DFT results

1. amorphous gallium-zinc oxide (2:1 Ga:Zn), Zn atom (neighbours O at 1.87, 1.89 and 1.91 Å; nearest metal Ga at 2.91 Å; 3.47 Å from the defect) at an O vacancy (charge +2; the missing O was bonded to 3 Ga; nearest metals Ga at 1.9 Å, Ga at 1.9 Å, Ga at 2.1 Å, Ga at 3.2 Å and Zn at 3.5 Å): r2SCAN ΔSCF (remark: not checked against measurements; a learned potential made the glass; includes a lasting rearrangement of the glass; without the cell's charged background, about 0.2 eV higher per unit of positive charge) core-level Zn 2p binding-energy shift (relative to its element's mean in the defect-free film) 0.65 eV
2. amorphous Ga-Zn oxide (Ga:Zn = 1:2), Zn atom (neighbours O at 1.92, 1.96 and 2.31 Å; H at 1.62 Å; nearest metal Zn at 2.92 Å; 1.62 Å from the defect) at an O vacancy holding one H (charge -1; as H on metal; the missing O was bonded to 4 Zn; nearest metals Zn at 1.8 Å, Zn at 1.8 Å, Zn at 2.0 Å, Zn at 2.2 Å and Ga at 3.1 Å): LAK ΔSCF on r2SCAN geometries (remark: not checked against measurements; a learned potential made the glass; it may ionize in a larger cell; metals trap two of the electrons, and in HSE06 such forms are almost never as stable as charge +1; without the cell's charged background, about 0.2 eV higher per unit of positive charge) core-level Zn 2p binding-energy shift (relative to its element's mean in the defect-free film) 0.17 eV